Calculated properties

At the HSE level, Y4Os2Ni2SiGe7 (Cm, No. 8) shows an enthalpy of mixing ΔH_mix from the Amm2 end members Y2OsNiGe4 and Y2OsNiSi4 of -11.30 meV atom⁻¹.